| Crystal | Case | Functional | Remark | Result |
|---|---|---|---|---|
| SiO2(101) (α-cristobalite, 4.9 single silanols/nm²) | band of the Si-O stretch of OH bonded to Si (mixed with the motion of the slab's own bonds; the higher in wavenumber of 2 such; one mode per cell) at the reacting site after the step Hf-O-H* + ZrCl4 → Hf-O-ZrCl3* + HCl (earlier: HfCl4 binds at O-H and loses Cl as HCl, then H2O replaces the grafted group's Cl with OH, releasing HCl (three times)), 1.6 nm² cell | PBEsol | the product may have lower forms | average interatomic distance in the bonds that stretch 1.624 Å |
| Si(100)-(2×1), with one H on each dimer atom | band of the symmetric C-H stretch of CH3 bonded to Al (2 modes per cell) at the reacting site after the step Si-H* + AlMe3 → Si-AlMe2* + CH4, 1.2 nm² cell | r2SCAN+rVV10 | the product may have lower forms | average interatomic distance in the bonds that stretch 1.097 Å; Cartesian interatomic force constant along the bond 29.6 eV/Å² |